| Compound | Space group | Theory | Result |
|---|---|---|---|
| monoclinic PuPaCs<sub>2</sub>S<sub>4</sub> | P2/m, monoclinic | r²SCAN+rVV10 | 6d-projected local density of states at the Fermi level per eV per protactinium atom 0.34; 5f-projected local density of states at the Fermi level per eV per protactinium atom 1.18; 6d-projected local density of states at the Fermi level per eV per plutonium atom 0.34; 5f-projected local density of states at the Fermi level per eV per plutonium atom 1.84; 3p-projected local density of states at the Fermi level per eV per sulfur atom 0.032 |
| orthorhombic PtMgLa | Pnma, orthorhombic | r2SCAN | 5d-projected local density of states at the Fermi level per eV per lanthanum atom 1.04; 4f-projected local density of states at the Fermi level per eV per lanthanum atom 0.11; 5d-projected local density of states at the Fermi level per eV per platinum atom 0.13 |